DFT (PBE) predicts that ordered AlSe0.5S0.5 (Pmn21, No. 31) has a density of 2.698 g/cm³, a mean distance to the nearest neighbour of 2.384 Å, a lattice constant a of 3.746 Å, a lattice constant b of 9.346 Å, a lattice constant c of 5.802 Å and a mean distance from the Al site to its 4 nearest neighbours of 2.441 Å.